First-principles data

- Ta_3 cluster on the clean Ti-terminated TiN(111) surface, lowest-energy geometry found, no chemical reaction with the support: RPBE (remark: the same calculation in r2SCAN+rVV10 missed its lab check; the slab's magnetism may be an artefact) ΔE per atom relative to bulk metal 1.09 eV, per-atom atomisation energy of the adsorbed cluster into gas-phase atoms, leaving the clean slab 6.39 eV
- a 3-atom Mo cluster on Si(100)-(2×1), with one H on each dimer atom, lowest form found, including any reaction with the surface: PBEsol (remark: the same calculation in r2SCAN+rVV10 missed its lab check; it reacts with the surface, and a lower structure may well be missing) ΔE per atom relative to bulk metal 1.92 eV, per-atom atomisation energy of the adsorbed cluster into gas-phase atoms, leaving the clean slab 5.20 eV